DFT results

According to PBEsol, Ru in Fm-3m, #225 has a calculated band gap of 0.00 eV. Experimentally, Ru (hexagonal, P63/mmc) has a band gap of 0 eV (a metal, no gap).
At the SCAN level, NbC in Fm-3m, #225 (constrained to the VC lattice) shows a density of states within about 0.2 eV of the Fermi level of 0.276 states/eV per atom and a mean Fermi velocity of 10.04 10⁵ m/s.
According to PW91, TiTaN2 in Imm2, #44 has a density of states within about 0.2 eV of the Fermi level of 0.681 states/eV per atom and a mean Fermi velocity of 2.474 10⁵ m/s.
At the r2SCAN level, cubic perovskite SrFeO3 in Pm-3m (no spin) (remark: doubtful: it includes the strain energy of another functional's geometry) shows an energy relative to the ferromagnetic start of 1749 meV per Fe atom.
At the PBE level, CuCo3Te4 in P2/m, #10 shows a density of 8.421 g/cm³, a mean distance to the nearest neighbour of 2.611 Å, a lattice constant a of 5.323 Å, a lattice constant b of 3.988 Å, a lattice constant c of 6.974 Å and a β of the conventional cell of 90.71 °.
According to PBEsol, LuCuPI in P3m1 has a hole mass (harmonic mean over directions) of 0.803 m_e.
According to PBE, NiCo2PdO4 in P2/m, #10 ((100) biaxial strain, ε = -2.25%) has a lattice constant a of 4.986 Å, a lattice constant b of 2.780 Å, a lattice constant c of 5.883 Å, a density of 7.281 g/cm³, a mean distance to the nearest neighbour of 1.869 Å and a shortest distance from O to its first shell of neighbours of 1.841 Å.
According to PBE, a 2D form of InS (constrained to the InSe lattice) has an electron affinity of 5.13 eV.
According to SevenNet-0 (machine-learned potential), BaSO4 in Cmcm, #63 has a lowest optical phonon at the zone centre (negative if imaginary) of 27.88 cm⁻¹.
At the PET-OMat-S (machine-learned potential) level, PdCo2 in P-3m1, #164 (+1.5% [0001] uniaxial strain, lateral dimensions fixed) shows an energy relative to the unstrained cell of 2.879 meV/atom and a uniaxial stress, positive in tension of 4.792 GPa.
At the PET-MAD-S 1.6 (machine-learned potential) level, InYN2 in R-3m, #166 shows a volume of 13.5 Å³/atom.
According to PET-OMat-S (machine-learned potential), ZrCrN2 in P4/mmm, #123 has a shear modulus (Hill average) of 125.8 GPa, a Young's modulus (Hill average) of 312.4 GPa, an elastic constant C11 of 370.2 GPa, an elastic constant C12 of 124.1 GPa, an elastic constant C13 of 101.5 GPa and an elastic constant C33 of 421.2 GPa.
According to LDA, NbMoReWS8 in Pmm2 has a formation energy of -0.98 eV/atom.
At the MACE-MPA-0 (machine-learned potential) level, AsGaSe2Te in R3m (remark: doubtful: it includes the strain energy of another functional's geometry) shows a formation energy of -0.19 eV/atom.
According to LDA, ScAlSb2 in P3m1 has a calculated band gap of 0.92 eV.
According to PET-OMat-S+D3(BJ) (machine-learned potential), alpha-Zr2N2S ((11-20) biaxial strain, ε = +1.2%) has a lowest optical phonon at the zone centre (negative if imaginary) of 153.4 cm⁻¹.